Experimentally, Li (bcc, Im-3m) has a resistivity of 8.55 μΩ cm (273 K). DFT (PBEsol) predicts that Li (Fm-3m) has a ρ(300 K) of 10 uOhm cm. In experiments on unstrained HfN (NaCl type, Fm-3m), the resistivity is 32 μΩ cm. DFT (PBEsol) gives rock-salt HfN (Fm3̄m) (-0.8% uniaxial strain along [110]) a ρ(300 K) of 11 uOhm cm. As measured, unstrained AuAl2 (face-centred cubic, Fm-3m) has a resistivity of 7.9 μΩ cm. DFT (r2SCAN) predicts that AuAl2 (Fm-3m) (on the lattice of AuIn2) has a ρ(300 K) of 18 uOhm cm. Experimentally, unstrained Au (fcc, Fm-3m) has a resistivity of 2.22 μΩ cm (298 K). DFT (r2SCAN) predicts that fcc Au (+3% biaxial strain in the (110) plane) has a ρ(300 K) of 4 uOhm cm.